rhombohedral PtIr in R-3m
functional: DFT-HSE06
N(E) within ~0.2 eV of EF: 0.987 states/eV per atom
Fermi-surface average of vF: 6.104 10⁵ m/s

cubic In3Co5 in Im-3m
functional: DFT-HSE06
remark: doubtful
V/N: 15.9 Å³/atom

4H-Ge, -1.6% uniaxial strain along [11-20]
functional: DFT-r2SCAN
energy relative to the unstrained structure: 2.657 meV per atom
uniaxial normal stress (compression negative): -2.363 GPa

trigonal Zn3HgCd2Se6 in P3m1
functional: PET-OMat-S (machine-learned potential)
softest optical mode frequency at q = 0 (negative if unstable): 21.27 cm^-1
direction-averaged lattice contribution to the thermal conductivity at 300 K: 2.029 W/mK
in-plane (⊥ c) lattice thermal conductivity at 300 K: 2.359 W/mK
lattice thermal conductivity parallel to c (300 K): 1.369 W/mK
orientation-averaged phonon thermal conductivity at 300 K for isotopically pure material: 2.065 W/mK

rhombohedral Zn3BeSeTe3 in R3m
functional: DFT-HSE06
computed E_gap: 2.05 eV

LuC8 in P6/mmm, on the lattice of LaC8
functional: N12-SX
N(E) within ~0.2 eV of EF: 0.208 states/eV per atom

monoclinic Sn3PdY2 in Cm
functional: DFT-PBEsol
E_f: -0.77 eV/atom

monoclinic ZnAg2SiS4 in Pc, -3% uniaxial strain along [001], other dimensions held
functional: DFT-r2SCAN
energy relative to the unstrained structure: 5.535 meV per atom
uniaxial normal stress (compression negative): -2.845 GPa

monoclinic CdNaKS2 in P2/c
functional: MACE-MPA-0 (machine-learned potential)
E_f: -0.85 eV/atom

tetragonal AlCs2F5 in P4/mmm
functional: DFT-PBEsol
elastic stiffness c13: 19.23 GPa
elastic stiffness c33: 81.64 GPa
elastic stiffness c44: 17.48 GPa
Hill-averaged Poisson ratio: 0.260
polycrystalline longitudinal elastic wave velocity vl: 3.570 km s⁻¹
transverse wave speed cT in a polycrystalline solid: 2.034 km s⁻¹

tetragonal SnAg2BeS4 in I-42m
functional: WC
computed E_gap: 0.33 eV

TaNbNi6 in Cmmm
functional: DFT (LDA)
E_f: -0.38 eV/atom